First-principles data

rev-vdW-DF2 predicts that S8SnTa2Ti [#2] has a formation energy from the elements of -1.07 eV atom⁻¹.

PET-MAD-S 1.6 (machine-learned potential) gives Cu3Se2TaTe2 [#35] a formation energy from the elements of -0.46 eV atom⁻¹.

MACE-MPA-0 (machine-learned potential) predicts that K2O4Te [#139] has a formation energy from the elements of -1.52 eV atom⁻¹.

LDA gives TaMoGa [I4mm] a formation energy from the elements of -0.19 eV atom⁻¹.

mBEEF predicts that NbNiCuAl [F-43m] has a formation energy from the elements of -0.35 eV atom⁻¹.

optPBE-vdW predicts that Zn4InHg3Al4 [I4mm] has a formation energy from the elements of 0.08 eV atom⁻¹.

OFR2 predicts that Al2In4PSb5 [#156] has a formation energy from the elements of -0.16 eV atom⁻¹.

r2SCAN gives Cu3MoZn2 [#123] a formation energy from the elements of 0.02 eV atom⁻¹.